formula; case; theory; remark; result
clean Cu(100) surface; "surface Cu atom (bonded to H and 8 Cu; level with the adsorbate-free surface's top heavy atom; one of 3 alike) beside the adsorbed product of the step N2H4 → NHNH2* + H* (N2H4 dissociates at a bond to H), coverage 0.99 per nm²"; RPBE ΔSCF on r2SCAN+rVV10 geometries; the product may have lower forms; "core-level Cu 2p3/2 binding energy (from the Fermi level, calibrated to one measured line) 932.70 eV; core-level Cu 2p3/2 binding-energy shift (relative to the substrate's own line) -0.11 eV"
bare Cu2O(111); "surface Cu atom (bonded to O, and to C of the adsorbate; 0.5 Å below the adsorbate-free surface's top heavy atom) beside intact adsorbed Mo(CO)6, coverage 0.81 per nm²"; HSE06 ΔSCF on r2SCAN+rVV10 geometries; "its lab check passed, but had no case like this; another termination may be more stable; the surface is metastable, as it has a lower form; partly dissociated, with a bond stretched by over 18%; includes a rearrangement of the slab; its calibration, in a metal, may not carry over; a bond of the surface opens; less sure, as electrons probably drifted into a level that the hole pulls down; less sure for a transition metal in a compound"; core-level Cu 2p3/2 binding energy (from the vacuum level of the adsorbate-free surface, calibrated to one measured line) 938.46 eV